First-principles data

| Compound | Theory | Remark | Result |
|---|---|---|---|
| *MoF6 + *B → *MoF5 + *BF on Mo(321) | harmonic transition-state theory on optB88-vdW//rev-vdW-DF2 | the same calculation in rev-vdW-DF2 missed its lab check on barriers; only an estimate, as no saddle converged; a reactant or product has no intact minimum | 300 °C reverse rate constant per site at unit coverages, log10(k/s⁻¹) -13.7 |
| the reaction CCCC(CF2)O* → CCCC(CF)O* + F* on Al-terminated θ-CuAl2(001) | harmonic transition-state theory on r2SCAN+rVV10//rev-vdW-DF2 | the same calculation in rev-vdW-DF2 missed its lab check on barriers; the surface itself rearranges | 300 °C reverse rate constant per site at unit coverages, log10(k/s⁻¹) -7.3 |
| dissociation of adsorbed BHOH into adsorbed BOH and H on Ru(0001) | harmonic transition-state theory on optB88-vdW//rev-vdW-DF2 | the same calculation in rev-vdW-DF2 missed its lab check on barriers | 300 °C reverse rate constant per site at unit coverages, log10(k/s⁻¹) 10.9 |
| reaction MoCp(NH)* + H* → Mo(NH)* + CpH* on Mo/N-terminated β-Mo2N(001) | harmonic transition-state theory on rev-vdW-DF2 | this method missed its lab check on barriers; the program warned about an electronic state; the saddle is only one stage's, and another may be higher; the barrier may be too low, as DFT didn't follow the whole path; DFT didn't follow the whole path; the saddle is mainly another motion than the bond's breaking | 300 °C reverse rate constant per site at unit coverages, log10(k/s⁻¹) 2.1 |
| the reaction NH3* + O* → NH2* + OH* on Rh(111) | harmonic transition-state theory on optB88-vdW//rev-vdW-DF2 | the same calculation in rev-vdW-DF2 missed its lab check on barriers | 300 °C reverse rate constant per site at unit coverages, log10(k/s⁻¹) 8.1 |
| I abstraction from SiI3N(C(CH3)(NCH3))(CH3)* by the Si-terminated NiSi2(111) surface to give SiI2N(C(CH3)(NCH3))(CH3)* and I* | harmonic transition-state theory on rev-vdW-DF2 | this method missed its lab check on barriers | 300 °C reverse rate constant per site at unit coverages, log10(k/s⁻¹) -1.7; log10 of the reactive sticking probability at 300 °C -2.4 |
| step in which adsorbed MoCl4 and adsorbed SiI3 react to give adsorbed MoCl3 and adsorbed SiClI3 on Si-terminated tetragonal MoSi2(112) | harmonic transition-state theory on optB88-vdW//rev-vdW-DF2 | the same calculation in rev-vdW-DF2 missed its lab check on barriers; an adsorbate has partly split; the surface itself rearranges; further bonds break past the saddle | 300 °C reverse rate constant per site at unit coverages, log10(k/s⁻¹) -5.5 |
| CH2* dissociation to CH* + H* on Si-terminated PtSi(011) (cell axes ordered b < a < c) | harmonic transition-state theory on rev-vdW-DF2 | this method missed its lab check on barriers; the surface itself rearranges | 300 °C reverse rate constant per site at unit coverages, log10(k/s⁻¹) 1.9 |
| CH3CHC* → CH2CHC* + H* on the Si-terminated TaSi2(10-12) surface | harmonic transition-state theory on r2SCAN+rVV10//rev-vdW-DF2 | the same calculation in rev-vdW-DF2 missed its lab check on barriers; the surface itself rearranges | 300 °C reverse rate constant per site at unit coverages, log10(k/s⁻¹) 3.7 |
| transfer of one H atom from adsorbed cyclo[CH2CH2CH2CHCH] to the surface, giving cyclo[CH2CH2CHCHCH]*, on the aluminum-terminated (110) facet of Al3Ti | harmonic transition-state theory on optB88-vdW//rev-vdW-DF2 | the same calculation in rev-vdW-DF2 missed its lab check on barriers; a lower minimum than the products' lies just after the saddle | 300 °C reverse rate constant per site at unit coverages, log10(k/s⁻¹) 5.5 |
| reaction CHCHC* → C2H2* + C* on Si-terminated C54-TiSi2(111) | harmonic transition-state theory on rev-vdW-DF2 | this method missed its lab check on barriers; the surface itself rearranges; the saddle has no imaginary mode on a rigid slab | 300 °C reverse rate constant per site at unit coverages, log10(k/s⁻¹) 2.5 |
| reaction SiH3SiH2SiH2* → SiH2SiH2* + SiH3* on Ru/Si-terminated CsCl-type RuSi(110) | harmonic transition-state theory on RPBE//rev-vdW-DF2 | a bond is so stretched that an adsorbate may be little more than its pieces; the saddle has no imaginary mode on a rigid slab; an earlier saddle may be higher; further bonds break past the saddle | 300 °C reverse rate constant per site at unit coverages, log10(k/s⁻¹) 2.2 |
| reaction NbCp(CO)3* → NbCp(CO)2* + CO* on Si-terminated NbSi2(10-12) | harmonic transition-state theory on RPBE//rev-vdW-DF2 | the barrier may be too low, as DFT didn't follow the whole path; the barrier may be far too high, as the path may not begin at the reactant's lowest pose; an earlier saddle may be higher | 300 °C reverse rate constant per site at unit coverages, log10(k/s⁻¹) 6.2 |
| SiH3OC(CH3)(CHC(CH3)(O))(a) → SiH2OC(CH3)(CHC(CH3)(O))(a) + H(a) on iridium(211) | harmonic transition-state theory on optB88-vdW//rev-vdW-DF2 | the same calculation in rev-vdW-DF2 missed its lab check on barriers; a pose with a barely broken bond is lower; it probably has a faster way to split; the saddle is mainly another motion than the bond's breaking | 300 °C reverse rate constant per site at unit coverages, log10(k/s⁻¹) -4.0 |